DFT results

crystal & symmetry & functional & sizes of spin moments (with spin-orbit coupling, Co) [μB] & net spin moment (with spin-orbit coupling) [μB per formula unit] \\
\hline
monoclinic Tl$_{2}$Co$_{3}$F$_{8}$ & C2/m, No. 12 & r2SCAN+U+rVV10 & 2.63 & 9.00 \\